tetragonal CSi₇ (I4̄2m); DFT (PBEsol); average volume per atom 17 Å³/atom
CdRuNi2C (P4/mmm); r2SCAN+rVV10; density of states N(E) averaged over approximately EF ± 0.2 eV 0.359 states/eV per atom
monoclinic AlIn₂P₃ (C2/m); hybrid DFT (HSE06); density of states N(E) averaged over approximately EF ± 0.2 eV 0.261 states/eV per atom
TiIrCo4 (F-43m); DFT (r2SCAN) (remark: doubtful); density of states N(E) averaged over approximately EF ± 0.2 eV 0.743 states/eV per atom; spin polarization near EF -29.88 %; largest atomic spin magnetic moment 1.915 Bohr magnetons